Calculated properties

orthorhombic K₂PdTe₂ (#71)
functional: HSE06 hybrid DFT
computed minimum direct energy gap: 1.93 eV
density ρ: 4.43 g/cm3

Be3As2 (Ia-3)
functional: r2SCAN meta-GGA
computed minimum direct energy gap: 1.07 eV

monoclinic Ag₇F₁₅Zr (#8)
functional: r2SCAN meta-GGA
computed minimum direct energy gap: 0.55 eV

Cs4SrSn3Se9 (R3)
functional: DFT (PBE)
computed minimum direct energy gap: 1.59 eV

NbOF (R3m)
functional: DFT (PBE)
computed minimum direct energy gap: 1.04 eV

elpasolite Cl₆Cs₂NaU
functional: r2SCAN+rVV10
computed minimum direct energy gap: 1.69 eV

tetragonal BiOCl (P4/nmm)
functional: HSE06 hybrid DFT
computed minimum direct energy gap: 4.12 eV
measured: smallest direct gap 3.5 eV (298 K, optical absorption)

monoclinic Ag₂CuK₃P₂ (#12)
functional: HSE06 hybrid DFT
computed minimum direct energy gap: 1.99 eV
density ρ: 3.66 g/cm3
energy relative to the most stable decomposition products: -2 meV atom⁻¹